First-principles data

| Compound | Method | Remark | Result |
|---|---|---|---|
| film of NiAl(110) on NdB$_{6}$(111) | r²SCAN+rVV10 | - | work per unit area to separate the interface into two free surfaces 2.02 J m-2; minimum interfacial distance 2.00 Å; CPD 0.83 eV |
| P4/mmm PdHg(101) on Fm-3m NdS(100) | r²SCAN+rVV10 | - | work per unit area to separate the interface into two free surfaces 1.46 J m-2; minimum interfacial distance 2.45 Å; CPD 2.40 eV |
| film of TmMg(110) on Cs$_{2}$ZrCl$_{6}$(110) | r²SCAN+rVV10 | this method failed a lab check: work of separation | work per unit area to separate the interface into two free surfaces 0.53 J m-2 |
| film of Ta$_{3}$Al$_{2}$C(110) on monoclinic HfO$_{2}$(10-1) | r²SCAN+rVV10 | this method failed a lab check: work of separation | work per unit area to separate the interface into two free surfaces 2.15 J m-2 |
| P-1 In4Sn3O12(01-1) on Fm-3m ScN(100) | r²SCAN+rVV10 | - | work per unit area to separate the interface into two free surfaces 1.59 J m-2; minimum interfacial distance 2.11 Å; interface dipole 1.03 eV |
| film of LaNi$_{2}$(100) on ZnAl$_{2}$S$_{4}$(100) | r²SCAN+rVV10 | this method failed a lab check: work of separation | work per unit area to separate the interface into two free surfaces 2.70 J m-2 |
| C54-type TiSi$_{2}$(001) covered by In(101) | r²SCAN+rVV10 | - | reversible work per unit area to separate the interface into two free surfaces 1.59 J m-2; W$_{ad}$ (capped at 2γ_metal) 1.03 J m-2; equilibrium contact angle 0 °; separation between the metal and substrate slabs 2.45 Å |
| P63/mmc NiSb(10-10) on Cmcm CrB(111) | r²SCAN+rVV10 | - | work per unit area to separate the interface into two free surfaces 1.78 J m-2; minimum interfacial distance 1.95 Å; CPD -0.36 eV |
| Ta(110) on NaTaO3(001) (orthorhombic perovskite structure) | r²SCAN+rVV10 | this method failed a lab check: a work of adhesion's change between two substrates | reversible work per unit area to separate the interface into two free surfaces 2.08 J m-2; W$_{ad}$ (capped at 2γ_metal) 2.08 J m-2; equilibrium contact angle 106 ° |
| film of TiAl$_{3}$(112) on triclinic HfZrO$_{4}$(001) [baddeleyite (001)] | r²SCAN+rVV10 | this method failed a lab check: work of separation | work per unit area to separate the interface into two free surfaces 1.89 J m-2 |
| LiYF$_{4}$(112) covered by Ni(111) | r²SCAN+rVV10 | this method failed a lab check: a work of adhesion's change between two substrates | reversible work per unit area to separate the interface into two free surfaces 0.60 J m-2; W$_{ad}$ (capped at 2γ_metal) 0.60 J m-2; equilibrium contact angle 139 ° |
| film of HgCdTe$_{2}$(100) [zincblende (110)] on hexagonal CdSe(10-10) | r²SCAN+rVV10 | - | work per unit area to separate the interface into two free surfaces 0.26 J m-2; minimum interfacial distance 2.77 Å; interface dipole -0.40 eV |
| film of ScN(100) on CuAlS$_{2}$(101) | r²SCAN+rVV10 | - | work per unit area to separate the interface into two free surfaces 0.84 J m-2; minimum interfacial distance 1.93 Å; interface dipole -1.11 eV |
| Pm-3m MgAg(110) on F-43m SiGe(110) | r²SCAN+rVV10 | this method failed a lab check: work of separation | work per unit area to separate the interface into two free surfaces 2.00 J m-2 |
| film of NaHoS$_{2}$(0001) on BaS$_{3}$(101) | r²SCAN+rVV10 | - | work per unit area to separate the interface into two free surfaces 0.63 J m-2; minimum interfacial distance 2.79 Å; interface dipole -1.84 eV |
| film of PdS$_{2}$(001) on SiSe$_{2}$(010) | r²SCAN+rVV10 | - | work per unit area to separate the interface into two free surfaces 0.22 J m-2; minimum interfacial distance 3.38 Å; interface dipole 0.08 eV |